DFT results

Calculations on C2H5/Mo(110) with 1.7 preadsorbed C6H5C2H5 per nm² (1.75 nm² cell, PhEt: ethylbenzene) with rev-vdW-DF2 (remark: the search may have missed a lower arrangement of the layer) yield a shortest bond from adsorbate C to surface Mo of 2.26 Å, a shortest bond from adsorbate H to surface Mo of 2.09 Å, a longest C-H bond length within the adsorbate of 1.15 Å and a C-C bond length within the adsorbate of 1.52 Å.